First-principles data

At the RPBE at r²SCAN's lattice level, a silicon–phosphorus defect pair (Si_In–P_In) in zinc blende indium phosphide (q = +1, point group Cs) (remark: the defect has a further local mode, which wasn't calculated; further local modes may be missing) shows a mean bond length d_Si–P from the defect Si to its 2 nearest P atoms (64-atom host supercell, 1×1×1 k-mesh) of 2.259 angstrom and an average distance between the defect P atom and 3 neighboring P atoms (64-site supercell, single k-point) of 2.297 angstrom.